Computed values

α-cristobalite SiO2(101) with single silanols (one OH per surface Si) at 4.9 per nm², reaction O-Ta(NMe2)4* + OH → O-Ta(NMe2)3(OH)* + NMe2 (ligand's substitution by a radical; following O-H* + Ta(NMe2)5 → O-Ta(NMe2)4* + HNMe2; the grafted Ta is bonded to one O of the surface), 1.63 nm² surface cell; ωB97M-V//r²SCAN+rVV10 (remark: not checked against measurements; a lower path may exist; the saddle may be that of another motion); saddle-point energy relative to the separated reactants: -1.79 eV; reverse barrier from an intermediate: 0.22 eV
GeSe in the amorphous state, reaction Ge-Ge + CH3OH → Ge-OCH3 + H-Ge of one molecule with one Ge-Ge bond, one site selected for a low-lying transition state, d(Ge–Ge) = 2.55 Å, attacked Ge with 1 Se and 3 Ge neighbors, leaving Ge with 3 Se and 1 Ge, ∠ at the latter = 110°, 110° and 127° from this bond; rev-vdW-DF2 on r²SCAN+rVV10 geometries (remark: barely checked against measurements; a learned potential made the glass; other bonds change too; probably about 0.2 eV too low, to judge by coupled cluster on molecules; the highest of 2 saddles; a higher saddle may lie on the way); saddle-point energy (isolated molecule + pristine glass taken as zero): 1.27 eV; transition-state energy above the molecule's lowest state beside the bond: 0.67 eV
Si(110) with a monolayer of F (one on each outermost Si atom), etch step (*Si)(*SiF)2SiF + Cl(g) → (*Si)(*SiF)SiClF + *SiF• (Cl• breaking the Si-Si chain bond), 1.25 nm² surface cell; HSE06-D3(BJ)//r²SCAN+rVV10 (remark: this method missed its lab check on barriers; a barrierless path may exist; a lower path may exist; any barrier to the etchant's arrival is left out; other bonds change too; semilocal DFT tends to lower or remove radicals' barriers; the saddle covers only a later part of the step; the saddle may be that of another motion; without the halogen atom's spin-orbit coupling); relative TS energy (separated reactants = 0): 0.15 eV
hydrogenated amorphous silicon, with 10% H (modelled as H12Si108), reaction Si-H + H2S → Si-SH + H2 of one molecule with one Si-H bond, at one 1.49 Å bond picked as typical, with the attacked Si bonded to 2 H and 2 Si, and the leaving H to 1 Si; PBE0-D3(BJ) on r²SCAN+rVV10 geometries (remark: barely checked against measurements; a learned potential made the glass; some cells of the glass have a lower form; probably about 0.2 eV too low, to judge by coupled cluster on molecules); saddle-point energy (isolated molecule + pristine glass taken as zero): 1.52 eV